First-principles data

r2SCAN meta-GGA predicts that orthorhombic Pd4 Sn4 Y3 (Immm) has a plasma frequency of 3.61 eV, a rms Fermi velocity of 4.99 ×10⁵ m/s, a resistivity times mean free path of 20.2 ×10⁻¹⁶ Ω m², a lowest plasma frequency of 2.00 eV, a highest plasma frequency of 4.84 eV and a resistivity times mean free path along best axis of 12.2 ×10⁻¹⁶ Ω m².
r2SCAN meta-GGA predicts that orthorhombic Ba1 Li1 S3 Y1 (Cmcm) has a formation energy of -2.26 eV/atom.
r2SCAN+U gives trigonal Br6 Li1 Na1 U1 (P$\bar{3}$1c) an other spins edge below the valence band top of 0.75 eV and an other spins edge above the conduction band bottom of 1.00 eV.
r2SCAN meta-GGA predicts that GdCo4B4 (P42/nmc) has a states at the Fermi level per eV per atom of its element (Gd 5d) of 0.29, a states at the Fermi level per eV per atom of its element (Gd 4f) of 0.010, a states at the Fermi level per eV per atom of its element (Co 3d) of 0.39 and a states at the Fermi level per eV per atom of its element (B 2p) of 0.14.
r2SCAN meta-GGA gives VCrRuGa (F-43m) a shear modulus of 100 GPa, a Young's modulus of 255 GPa, a Poisson ratio of 0.27, a density of 8.46 g/cm³, a hydrostatic bulk modulus of 189 GPa and a universal anisotropy index of 0.57.
r2SCAN+rVV10 gives monoclinic Bi1 Ce1 Se4 Tl2 (P2/m) an electron effective mass of 0.23 m_e.
r2SCAN meta-GGA gives monoclinic Ba2 F8 Tc1 (C2/m) a nearest neighbours (Tc–F) of 1.92 Å and a nearest neighbours (Ba–F) of 2.56 Å.
r2SCAN+rVV10 predicts that monoclinic ordered Cs$_{0.2}$Na$_{0.8}$Br (C2/m) has a volume of 30.3 Å³/atom.